{"formula": "α-cristobalite SiO2(101) with 4.9 F per nm², then modified (added HF: 4.9 per nm²)", "case": "recoil ejection of H from the surface, kick along the outward normal to the H atom and not to its ligands, which has 1 H-F bond to the surface or its ligands and lies 1.16 Å below the highest atom, 1.63 nm² cell at 0 K", "xc": "r2SCAN", "length of its H-F bond to the surface or its ligands (before the kick) [Å]": 0.990, "q(H) of the kicked atom (Bader partitioning, before recoil) [e]": 0.79, "pre-recoil average Bader net charge of the fluorine atoms bonded to it [e]": -0.85}
{"formula": "the reaction CH3F* → CH3* + F* on Si/Ti-terminated C54-TiSi2(131) (axes a < b < c)", "xc": "r2SCAN+rVV10//rev-vdW-DF2", "remark": "the same calculation in rev-vdW-DF2 missed its lab check; a structure isn't fully relaxed", "intrinsic activation energy of the surface step, from the adsorbed reactant [eV]": 0.52, "saddle-point energy with respect to the gaseous reactant [eV]": -0.40}
{"formula": "H-covered Ru(0001) (θ = 1 ML, fcc sites)", "case": "N atom (in C12H31MoN4, which has no bond to the surface; bonded to C and Mo; one of 2 alike) of reacted Mo(NtBu)2(NMe2)2 (turned into C12H31MoN4 (with H from the slab, with no bond to the surface)), surface concentration Γ = 0.63 nm⁻²", "xc": "PBEsol ΔSCF on r2SCAN+rVV10 geometries", "remark": "not checked against measurements; other products may be lower; a charge-transfer final state, so the main line may lie higher", "core-level N 1s binding-energy shift (relative to N bonded to C and Mo in gaseous Mo(NtBu)2(NMe2)2, after adding the adsorbate-free surface's work function) [eV]": 0.56}
{"formula": "gas-phase abstraction Sc(MeCp)3 + CH3 → Sc(cyclo[C(CH2)CHCHCHCH])(MeCp)2 + CH4", "xc": "r2SCAN-D4//ωB97X-D3(BJ)", "remark": "the same calculation in ωB97M-V missed its lab check on transition metals' reaction enthalpies", "molar reaction enthalpy ΔrH at T = 298 K [kJ/mol]": -94.9}
{"formula": "amorphous In-Ga-O with In:Ga = 1:5", "case": "O atom (neighbours Ga at 1.81 Å (which has 4 O), Ga at 1.86 Å (4 O), Ga at 1.93 Å (5 O)), non-defective cell, melt-quench realization 5, spectrum broadened by 1 eV, photon energies calibrated using the experimental ZnO peak", "xc": "LAK with a full core hole on r2SCAN geometries", "remark": "such values missed their lab check; a learned potential made the glass", "O K-edge absorption threshold (taken at a cross-section of 0.25 Mb) [eV]": 533.13, "O K-edge XAS centroid (528–548 eV) [eV]": 539.14, "X-ray absorption peak energy Ep (O K edge, 1st of 3 peaks) [eV]": 535.2, "energy of the 2nd of 3 maxima in the oxygen K-edge X-ray absorption spectrum [eV]": 537.7, "O K-edge absorption peak energy (3rd of 3 peaks) [eV]": 544.5}
{"formula": "4H-silicon carbide", "case": "Ga_{Si}-O_{C}, 4H polytype, charge +1, on the Si site with 4 C at 1.89 to 1.90 Å and the C site with 4 Si at 1.88 to 1.90 Å, atom: O with 3 Si at 1.91 Å and 1 Ga at 2.30 Å, part of the defect", "xc": "HSE06 ΔSCF on r2SCAN geometries", "remark": "such values missed their lab check", "O 1s core-level binding energy shift relative to substitutional O on the C site in charge state +2 [eV]": -0.54}
{"formula": "the gas-phase protolysis Pt(CH3)2(cod) + CH3SH → Pt(CH3S)(CH3)(cod) + CH4", "case": "cod: 1,5-cyclooctadiene", "xc": "ωB97X-D3(BJ)", "d(Pt–S) of the new bond in the first product [angstrom]": 2.28, "Mayer bond order of the new Pt-S bond in the first product": 0.94, "net atomic charge of Pt in the first product by Hirshfeld partitioning [e]": 0.35, "H-C bond length in the second product (bond formed by the reaction) [angstrom]": 1.10, "Mayer bond order of the new H-C bond in the second product": 1.00}
{"formula": "amorphous In-Ga-Zn-O (In:Ga:Zn = 10:1:1)", "case": "O atom (of those within 4 Å) whose 1s level changes most at an O vacancy (charge +2)", "xc": "LAK with a full core hole on r2SCAN geometries", "remark": "such values missed their lab check; a learned potential made the glass; some sites aren't minima in HSE06; some sites include a lasting rearrangement of the glass", "O K-edge XAS onset energy averaged over 33 sites (at a cross section of 0.25 Mb, broadened by 1 eV, aligned to the experimental ZnO peak) [eV]": 531.20, "onset energy E_onset of the O K absorption edge at 0.25 Mb (smallest of 33 site values, 1 eV broadening, calibrated against the measured ZnO peak) [eV]": 530.07, "O K-edge onset (σ = 0.25 Mb, 1 eV broadening, calibrated to expt. ZnO peak, max. of 33 sites) [eV]": 532.10, "O K-edge onset std. dev. (1σ, 33 sites) [eV]": 0.44, "mean O K-edge NEXAFS onset of the 3 sites having 2 In, 1 Ga and 1 Zn as bonded neighbours (threshold of 0.25 Mb, spectra broadened by 1 eV and calibrated to the experimental peak of ZnO) [eV]": 531.76, "⟨E_onset⟩ of the O K edge (mean of 6 sites coordinated to 3 In, σ_abs = 0.25 Mb, broadening 1 eV, aligned to exp. ZnO peak) [eV]": 530.81}
{"formula": "bixbyite indium(III) oxide", "case": "W_{In}-Oᵢ, global-minimum configuration found for each charge state", "xc": "r2SCAN", "remark": "not checked against measurements", "relaxation volume for q = +3, EF at the VBM [Å³]": 7.6, "relaxation volume of the defect with charge +3, electron chemical potential at the CBM [Å³]": 23.8, "minimum dE_f/dε over defect orientations for biaxial tensile strain in the (001) plane, q = +3, EF at the VBM [meV/%]": -105, "(dE_f/dε_∥)_max over orientations, (001) biaxial strain, tension positive, q = +3, EF = E_VBM [meV/%]": -45, "minimum ∂E_form/∂ε over orientations, uniaxial tension along [110] with lateral relaxation, charge state +3, Fermi level at Ev [meV/%]": -60, "max ∂E_form/∂ε for [110] uniaxial stress, tension positive, maximum taken over orientations, charge state q = +3, εF = VBM [meV/%]": -4}
{"formula": "Br–H bond scission in adsorbed HBr on Mo(321) with a Br precoverage of 7.2 × 10^14 cm⁻²", "case": "supercell area of 1.11 nm²", "xc": "rev-vdW-DF2", "remark": "this method missed its lab check on clean surfaces' barriers; the saddle is mainly another motion than the bond's breaking; the clean surface's value is doubtful", "ΔETS relative to the clean surface (gas-phase reference for both) [eV]": 0.33}
{"formula": "boron nitride", "sg": "No. 216", "case": "Bᵢ center, spin-polarized, total moment 1 μB at charge state 0 and 0 μB at charge state -1", "xc": "HISS", "remark": "such values missed their lab check", "vertical emission energy for radiative electron capture at charge state 0 [eV]": 1.23, "E_abs for electron photoemission to the conduction band from q = -1 (vertical) [eV]": 2.33, "Eem^vert (h⁺ capture, initial q = -1) [eV]": 4.32, "vertical photoionization energy for hole emission from charge state 0 [eV]": 5.42}
{"formula": "reaction CHCHO* + O* → CHCO* + OH* on the Rh(100) surface", "xc": "optB88-vdW//rev-vdW-DF2", "remark": "the same calculation in rev-vdW-DF2 missed its lab check", "activation energy Ea (reference: reactants adsorbed separately) [eV]": 1.62}
{"formula": "hafnon (hafnium orthosilicate)", "case": "K_{Si} center", "xc": "r2SCAN", "number of unpaired electrons (q = +3)": 0.0, "number of unpaired electrons (q = +2)": 1, "number of unpaired electrons (q = +1)": 0.0, "number of unpaired electrons (q = 0)": 1, "number of unpaired electrons (q = -1)": 0.0, "number of unpaired electrons (q = -2)": 1}
{"formula": "titanium mononitride", "sg": "No. 225", "case": "open step (edge ∥ [11-2]) on the (111) surface (Ti termination), unreconstructed single-layer step, (7 11 9) vicinal, 13.4 Å terraces, lowest-energy PBEsol edge termination at midway chemical potentials, least-coordinated atom Ti with 3 neighbours, 1 excess N per period relative to bulk and terraces", "xc": "PBEsol", "remark": "such dipoles came out smaller than the few measured ones", "dipole moment per step-edge period μ_step (positive for a work function decrease) [D]": 0.885}
{"formula": "As_Si with additional H near the interface of HfO₂/SiO₂ on strained Si₀.₇₅Ge₀.₂₅(001) (strained to Si)", "case": "3.1 Å inside Si₀.₇₅Ge₀.₂₅ from interface 1, the top Si₀.₇₅Ge₀.₂₅ (001) surface capped by SiO₂", "xc": "TASK", "remark": "one site in one model; one charge is only metastable; the passivant doesn't stay bonded at the defect; the same calculation in HSE06 missed its lab check", "(+2/+1) charge transition level above the VBM of Si₀.₇₅Ge₀.₂₅ [eV]": -0.23, "(+2/0) charge transition level above the VBM of Si₀.₇₅Ge₀.₂₅ [eV]": -0.30, "(+1/0) charge transition level above the VBM of Si₀.₇₅Ge₀.₂₅ [eV]": -0.36}
{"formula": "CH₃CH₂I* → CH₃CHI* + H* on Ir(111) precovered with 11.6 F/nm²", "case": "supercell area of 1.03 nm²", "xc": "RPBE//rev-vdW-DF2", "intrinsic activation energy of the surface step, from the adsorbed reactant [eV]": 1.27, "Ea,rev (from separately adsorbed products) [eV]": 0.64, "ΔETS relative to the clean surface (gas-phase reference for both) [eV]": -0.69}
{"formula": "the aqueous cleavage of the Si-Si bond of SiF3-SiF3 (a cluster model of silicon) by HF2⁻", "case": "3 further explicit waters, etchant at 1 mol/L, associative path", "xc": "PBE0-D3(BJ)/SMD//B3LYP-D4", "remark": "this method missed its lab check", "effective activation Gibbs energy at 25 °C (maximum rise above the lowest preceding minimum, reactants included) [kJ/mol]": 46.2, "log10 of the Eyring rate constant per bond (s⁻¹) at 25 °C and 1 M etchant": 4.7}
{"formula": "the reaction Al(CH3)Cl* → AlCl* + CH3* on Al/Cu-terminated θ-CuAl2(101)", "xc": "rev-vdW-DF2", "remark": "this method missed its lab check", "intrinsic activation energy of the surface step, from the adsorbed reactant [eV]": 0.64}
{"formula": "Zn_n cluster (n = 6) adsorbed on a 1T-phase SnS₂ monolayer", "case": "lowest-energy geometry found, no chemical reaction with the support", "xc": "rev-vdW-DF2", "remark": "the same calculation in r2SCAN+rVV10 missed its lab check", "excess energy per atom relative to the bulk metal [eV]": 0.45, "cluster binding energy per atom with respect to atoms in vacuum (> 0 if bound) [eV]": 0.65, "energy to split into supported clusters of 4 and 2 atoms [eV]": 0.08, "energy to split into supported clusters of 3 and 3 atoms [eV]": 0.23}
{"formula": "(Ca, Hf) co-substituted perovskite BaTiO₃ (1 Ca on Ba sites and 1 Hf on Ti sites per 8 formula units)", "case": "one quasirandom arrangement, vanishing stress tensor, sp. gr. R3m", "xc": "HSE06 on r2SCAN+rVV10 geometries", "remark": "not checked against measurements", "theoretical VBM–CBM gap [eV]": 3.97}
{"formula": "ZnTe (F-43m) with I on 1.56% of the Te sites (2.8×10²⁰ cm⁻³)", "case": "periodic array of neutral dopants, at the undoped r2SCAN+rVV10 lattice, no spin-orbit coupling", "xc": "r2SCAN", "remark": "not checked against measurements; the sampled k-points may miss some valleys", "Fermi level position above the CBM (pristine host, same electron density, compensating jellium) [eV]": 0.485}
{"formula": "Al₂SiO₅ on (0001)-oriented GaN", "case": "Ga dangling bond (backed by three N) (charge +1; 1.2 Å into the GaN from the interface at the Ga face (0001) of GaN; nearest its centre are Ga at 0.0 Å, N at 1.9 Å and N at 1.9 Å) in a stack", "xc": "PBEsol on HSE06 geometries", "remark": "atoms' shifts narrowly missed their lab check; one small model of the interface", "initial-state ΔBE(Ga 2p) due to the defect (single atom, 2nd highest ΔBE of 3 site types 3.0 Å from defect center) [eV]": 0.59, "initial-state contribution to the defect-induced Ga 2p binding-energy shift ΔEB of an individual atom 3.0 Å from the defect center (algebraically largest of 3 distinct shifts at that distance) [eV]": 0.68, "defect-induced Ga 2p BE shift without final-state effects (mean of 3 atoms 3.2 Å from the defect center, lower signed value of the 2 site types there) [eV]": 0.41, "defect-induced chemical shift of the gallium 2p binding energy (initial state, one atom, higher-valued of 2 environments at 3.2 Å from the defect centre) [eV]": 0.45, "defect-induced Ga 2p BE shift without final-state effects (mean of 2 atoms 3.3 Å from the defect center) [eV]": 0.41, "defect-induced initial-state O 1s CLS of a single atom at 3.3 Å from the centre of the defect [eV]": 0.76}
{"formula": "alpha-Al2O3", "case": "bismuth-for-aluminum substitution, charge +1, spin 1/2, about C3 symmetry, nucleus: Bi with 6 O at 2.08 to 2.22 Å, part of the defect and with the most spin", "xc": "HSE06", "remark": "the isotropic part lacks core polarization", "smallest-magnitude principal value of the ²⁰⁹Bi hyperfine tensor [MHz]": 30444, "intermediate-magnitude principal value of the ²⁰⁹Bi hyperfine tensor [MHz]": 30444, "²⁰⁹Bi hyperfine coupling, principal component largest in absolute value [MHz]": 30561}
{"formula": "aluminum nitride", "case": "Hf_{Al}-Ti_{Al}, charge state +1, total spin 1/2, point group approx. Cs", "xc": "PBEsol on HSE06 geometries", "sum of Al atomic spin populations [electrons]": 0.08, "sum of Hf atomic spin populations [electrons]": 0.07, "sum of N atomic spin populations [electrons]": 0.15, "sum of Ti atomic spin populations [electrons]": 0.70}
{"formula": "single Fe adatom at a triangular-microfacet step edge (B step) on the (111) face of Pt", "xc": "transition-state theory on RPBE with PBEsol's prefactor", "remark": "the same calculation in r2SCAN+rVV10 missed its lab check on barriers", "hopping rate per path for step descent at 25 °C [s⁻¹]": 13000, "hopping rate per path for step descent at 100 °C [s⁻¹]": 610000, "hopping rate per path for step descent at 250 °C [s⁻¹]": 5.1e+07, "hopping rate per path for step descent at 400 °C [s⁻¹]": 5.9e+08}
{"formula": "baddeleyite-type hafnia", "case": "Sc_{Hf}-Zr_{Hf}, charge +1, spin 1, about C1 symmetry, nucleus: Zr with 7 O at 2.04 to 2.28 Å, part of the defect, 4.53 Å from the atom with the most spin", "xc": "HSE06", "remark": "the isotropic part is numerically unsure by about 3 MHz; the isotropic part lacks core polarization", "isotropic ⁹¹Zr HFCC [MHz]": 0.98}
{"formula": "Cu₃Pd", "sg": "No. 221", "case": "cleavage along the (111) plane, L1₂ structure, cleaved between planes 2.12 Å apart, both faces terminated by mixed Cu–Pd layers", "xc": "r2SCAN", "unrelaxed E_sep (opening δ = 0.15 Å) [J m⁻²]": 0.109, "unrelaxed E_sep (opening δ = 0.3 Å) [J m⁻²]": 0.367, "unrelaxed E_sep (opening δ = 0.45 Å) [J m⁻²]": 0.685, "unrelaxed E_sep (opening δ = 0.6 Å) [J m⁻²]": 1.010, "unrelaxed E_sep (opening δ = 0.8 Å) [J m⁻²]": 1.413, "unrelaxed E_sep (opening δ = 1.05 Å) [J m⁻²]": 1.835}
{"formula": "wurtzite Al₀.₆₇Sc₀.₃₃N(0001) thin-film capacitor with its top and bottom Ir(111) electrodes shorted together", "case": "8 cation planes thick, ordered alloy with zigzag chains of the rarer cation, fcc Ir strained to fit the film, abrupt single-domain model, polarized from bottom to top, with one N moved from the film's outermost layer into the electrode at the top interface, one per 55 Å², neutral cell", "xc": "RPBE on r2SCAN+rVV10 geometries", "remark": "not checked against measurements", "energy cost of moving the N atom from the film into the electrode [eV]": 3.19}
{"formula": "initially clean Si(100)-p(2×2) with buckled dimers after adsorption of 6.8 I atoms per nm²", "case": "1.18 nm² supercell", "xc": "rev-vdW-DF2//r2SCAN+rVV10", "remark": "r2SCAN+rVV10 missed its lab check on level shifts", "shift of the vacuum level from the unmodified surface, relative to the potential deep in the slab [eV]": 0.11}
{"formula": "I loss from SiCl₂I* to give SiCl₂* and I* on the Si-terminated (210) facet of HfSi (axis convention b < c < a)", "xc": "harmonic transition-state theory on optB88-vdW//rev-vdW-DF2", "remark": "the same calculation in rev-vdW-DF2 missed its lab check on barriers", "log10 k_fwd (s⁻¹) at 200 °C": 11.7, "log10 k_fwd (s⁻¹) at 300 °C": 11.9, "log10 k_fwd (s⁻¹) at 400 °C": 12.0, "log10(k_rev/s⁻¹) at 300 °C, per site at unit coverages": 9.9}
{"formula": "intermediate species in the vapor-phase ligand exchange of ReF₆ with AlI₃ producing ReF₅I and AlFI₂", "case": "doublet, old and new bonds simultaneously present", "xc": "ωB97X-D3(BJ)", "entropy with respect to the infinitely separated reactants (298 K, 1 bar) [J/(mol K)]": -171.4, "q_Hirshfeld (first reactant fragment) [e]": -0.15, "Nα − Nβ on the first reactant fragment": 1.02}
{"formula": "pristine Cu(111)", "case": "surface Cu atom (bonded to 9 Cu, and to O of the adsorbate; 0.1 Å above the adsorbate-free surface's top heavy atom; one of 2 alike) beside intact adsorbed Si(OMe)4, surface concentration Γ = 1.14 nm⁻²", "xc": "RPBE ΔSCF on r2SCAN+rVV10 geometries", "remark": "its lab check passed, but had no case like this", "Cu 2p3/2 core-level binding energy relative to EF (calibrated against one experimental peak) [eV]": 932.46, "Cu 2p3/2 binding energy shift relative to the substrate peak [eV]": -0.35}